Within DFT (PBEsol), GeSO3 [P21/m] is found to have a ⟨d⟩ from the Ge site to its 9 NNs of 2.758 Å.